Cu(001)/MgSiN2(100) (β-NaFeO2 structure) stack by r2SCAN+rVV10 with HSE06 band edges → barrier height Φ_Bn 3.28 eV
TiCu on β-Ga2O3(100) by r2SCAN with HSE06 band edges (remark: this method failed its lab check) → barrier height Φ_Bn -0.03 eV, barrier height Φ_Bp 4.22 eV
MoSi2 on Si(111), with segregated Au by r2SCAN with HSE06 band edges (remark: this method failed its lab check) → barrier height Φ_Bn 0.84 eV, barrier height Φ_Bp 0.28 eV
YSn3/ZnO(10-10) interface by r2SCAN with HSE06 band edges (remark: this method failed its lab check) → barrier height Φ_Bn -0.24 eV, barrier height Φ_Bp 2.74 eV
LaB6/O-terminated diamond(100) interface by r2SCAN with HSE06 band edges (remark: this method failed its lab check) → barrier height Φ_Bn 4.52 eV, barrier height Φ_Bp 0.78 eV
Sr(001)/C(110) (diamond structure) stack by r2SCAN+rVV10 with HSE06 band edges → barrier height Φ_Bn 3.91 eV
Cu2As/β-Ga2O3(100) interface by r2SCAN with HSE06 band edges (remark: this method failed its lab check) → barrier height Φ_Bn 0.97 eV, barrier height Φ_Bp 3.22 eV
VIr/4H-SiC(0001) interface by r2SCAN with HSE06 band edges (remark: this method failed its lab check) → barrier height Φ_Bn 1.42 eV, barrier height Φ_Bp 1.72 eV
amorphous Ga0.9Ba0.1O1.45 on 4H-SiC by r2SCAN with hybrid band edges (remark: a learned potential made the glass; this method failed a lab check: barrier for electrons) → conduction band discontinuity (barrier for electrons) -0.601 eV
NiGa/GaN(000-1) interface by r2SCAN with HSE06 band edges (remark: this method failed its lab check) → barrier height Φ_Bn 0.64 eV, barrier height Φ_Bp 2.51 eV
Ni2In3/Si(110) interface by r2SCAN with HSE06 band edges (remark: this method failed its lab check) → barrier height Φ_Bn 0.51 eV, barrier height Φ_Bp 0.61 eV
Ta2Ni/diamond(111) interface by r2SCAN with HSE06 band edges (remark: this method failed its lab check) → barrier height Φ_Bn 3.91 eV, barrier height Φ_Bp 1.38 eV
MoIr3/InAs(100) interface by r2SCAN with HSE06 band edges (remark: this method failed its lab check) → barrier height Φ_Bn -0.23 eV, barrier height Φ_Bp 0.48 eV
HfH2/ZnO(10-10) interface by r2SCAN with HSE06 band edges (remark: this method failed its lab check) → barrier height Φ_Bn -0.33 eV, barrier height Φ_Bp 2.83 eV
LaTe/SiGe(100) interface by r2SCAN with HSE06 band edges (remark: this method failed its lab check) → barrier height Φ_Bn 0.60 eV, barrier height Φ_Bp 0.44 eV
NbB on GaN(0001) by r2SCAN with HSE06 band edges (remark: this method failed its lab check) → barrier height Φ_Bn 0.84 eV, barrier height Φ_Bp 2.31 eV
Ta(110) on HfSiO4(100) (zircon structure) by r2SCAN+rVV10 with HSE06 band edges → barrier height Φ_Bn 2.45 eV
Rh(111)/Ta3N5(110) (pseudobrookite structure) stack by r2SCAN+rVV10 with HSE06 band edges → barrier height Φ_Bn 0.81 eV
Cmcm CaAg(010) on P-31m SrSb2O6(10-12) by r2SCAN+rVV10 with HSE06 band edges (remark: this method failed a lab check: a barrier's change between two metals on one substrate) → barrier height Φ_Bn -0.01 eV, barrier height Φ_Bp 4.86 eV
TiAl(101) [P4/mmm]/Zr3GeO8(101) [I-42m] interface by r2SCAN+rVV10 with HSE06 band edges (remark: this method failed a lab check: a barrier's change between two metals on one substrate) → barrier height Φ_Bn 1.07 eV, barrier height Φ_Bp 4.65 eV
PtTe/ZnS(110) interface by r2SCAN with HSE06 band edges (remark: this method failed its lab check) → barrier height Φ_Bn 1.81 eV, barrier height Φ_Bp 1.55 eV
Hf2S(10-12) [P6_3/mmc]/CuAlSe2(110) [I-42d] interface by r2SCAN+rVV10 with HSE06 band edges (remark: this method failed a lab check: a barrier's change between two metals on one substrate) → barrier height Φ_Bn 0.75 eV, barrier height Φ_Bp 1.56 eV
YC2/InGaP2(001) interface by r2SCAN with HSE06 band edges (remark: this method failed its lab check) → barrier height Φ_Bn 0.92 eV, barrier height Φ_Bp 0.81 eV
TaPt2 on 4H-SiC(000-1) by r2SCAN with HSE06 band edges (remark: this method failed its lab check) → barrier height Φ_Bn 0.99 eV, barrier height Φ_Bp 2.14 eV